Simulation summary

According to r2SCAN+rVV10, zinc blende AlN with Nd on 25% of the cation sites (stress-free, one quasi-random Al36Nd12N48 cell) (remark: the same calculation in HSE06 missed its lab check; 4f levels left out) has a theoretical bandgap (counting any defect levels) of 2.81 eV.
At the RPBE on r2SCAN+rVV10 geometries level, one Ca atom on free-standing monolayer 1H-MoS2 with a vacancy of one Mo and all its six S neighbours (remark: not checked against measurements; the empty opening is metastable; leaving the opening costs more) shows an Eb for penetration through the sheet, from the landing site of 0.84 eV.
According to ωB97M-V//r2SCAN+rVV10, the reaction [C6H5N]H* + HfCl4 → [C6H5N]HfCl3* + HCl at a full inhibitor layer of aniline (bound by aniline + OH* → C6H6N* + H2O; 2.3 per nm²) on hydroxylated monoclinic ZrO2 (-111) surface with a bridging OH density of 4.5 nm⁻² (1.33 nm² surface unit cell) (remark: not checked against measurements) has an energy of the separated products relative to the separated reactants of -1.19 eV.
According to DFT (r2SCAN), Lu-doped wurtzite Al0.67Sc0.33N with Lu on 4.17% of cation sites (zero pressure, one Al30Sc16Lu2N48 SQS, single-domain state) (remark: the same calculation in r2SCAN+rVV10 missed its lab check) has a piezoelectric tensor component d33 of 24.1 pm/V, a piezoelectric tensor component d31 of -8.7 pm/V, a piezoelectric tensor component d15 of -2.1 pm/V and an effective d33,f of a film clamped by its substrate, along c of 12.65 pm/V.
According to DFT (r2SCAN), an O atom (bonded to 2 In and 1 Ga; 3.67 Å from the defect) at an O vacancy holding one H (charge -1; as H on metal; the missing O was bonded to 1 In, 1 Ga and 2 Zn; nearest metals Ga at 2.0 Å, In at 2.1 Å, Zn at 2.3 Å, Zn at 2.4 Å and In at 3.6 Å) in amorphous InGaZnO4 (remark: not checked against measurements; a learned potential made the glass; it may ionize in a larger cell; metals trap two of the electrons, and in HSE06 such forms are almost never as stable as charge +1; without the cell's charged background, about 0.2 eV higher per unit of positive charge; with the core hole its sign may differ) has a ΔEB(O 1s, initial state) with respect to the pristine-film O average of -0.18 eV and an O 1s binding energy shift in the initial-state approximation, relative to the same atom without the defect of -0.18 eV.
At the HSE06 (partly with r2SCAN force constants) + T-matrix level, molybdenum at the aluminum position in Al1 N1 (net charge: +1, number of unpaired electrons: 2) (remark: not checked against measurements; the defect's scattering is probably a little low; a weak resonance can come from the cell's size; leaves out scattering by the defect's spin or reorientation) shows a phonon-scattering resonance frequency f_res of 3.0 THz.
According to DFT (r2SCAN), an O atom (bonded to 3 In and 1 Zn; 3.17 Å from the defect) at an O vacancy holding one H (charge -1; as H on metal; the missing O was bonded to 3 In and 1 Ga; nearest metals Ga at 1.7 Å, In at 2.4 Å, In at 2.6 Å, In at 2.9 Å and In at 3.4 Å) in amorphous multicomponent oxide with In, Ga and Zn cations in a mole ratio of 3:1:1 (remark: not checked against measurements; a learned potential made the glass; it may ionize in a larger cell; metals trap two of the electrons, and in HSE06 such forms are almost never as stable as charge +1; includes a lasting rearrangement of the glass; without the cell's charged background, about 0.2 eV higher per unit of positive charge; with the core hole its sign may differ) has a ΔEB(O 1s, initial state) with respect to the pristine-film O average of -0.47 eV and an O 1s binding energy shift in the initial-state approximation, relative to the same atom without the defect of -0.49 eV.
At the RPBE level, Th solute at the fcc Ir Σ5 (001) twist grain boundary (one impurity atom per 0.74 nm²) (remark: only its sign in r2SCAN was checked against measurements) shows an effect of solute on work of separation, per solute atom, Rice-Wang (positive = cohesion-enhancing, negative = embrittling), ground-state solute site on either fracture surface of -2.51 eV.
According to PBE0-D3(BJ)/SMD//B3LYP-D4, HF-induced Ge–H bond breaking in the SiGe model cluster GeH(SiH3)(OH)–H in water (extra explicit waters: 3, etchant: 1 M, mechanism: associative) (remark: this method missed its lab check; the change with temperature is unreliable; ωB97M-V's barriers for Ge and SiGe are far above those from measured etch rates) has a base-10 logarithm of the per-bond Eyring rate in s⁻¹ at 80 °C and an etchant concentration of 1 mol L⁻¹ of -6.1.
According to HSE06 on r2SCAN+rVV10 geometries, magnesium-doped ZrO2 in the polar Pca2_1 phase, Mg on 3.12% of cation sites with compensating V_O on 1.56% of O sites (ε = -1% (biaxial), (001) film, Zr31MgO63 SQS supercell, uniform P reversal along the tetragonal-mediated path) (remark: not checked against measurements) has an energy barrier for polarization reversal of 31.6 meV per formula unit.
At the rev-vdW-DF2 on r2SCAN+rVV10 geometries level, one NO molecule in methylated silica glass (SiCOH) with three Si atoms for every two methyl groups (simulation cell Si27C18O45H54) (diffusion bottleneck in a single cell, its center 1.71 Å from the closest atom of the guest-free glass, closest contact d(O–H) = 2.52 Å) (remark: not checked against measurements; the glass is a bond-switching model; the search can miss sites where the gas takes an electron or reacts; what the saddle joins is unconfirmed; the top is approximate, as no saddle converged) shows an energy barrier for permeation from the gas phase to the highest saddle point on the most favourable path through the glass of 0.17 eV and an Ea for diffusion (highest transition state on the easiest route through the glass vs. the most stable site) of 0.43 eV.
According to RPBE//rev-vdW-DF2, cyclo[CCCH(O)CHCHCH]_ad → CCHCHCHCH(C)O_ad on the (10-11) surface of Ru has an activation barrier relative to the adsorbed reactant of 0.97 eV.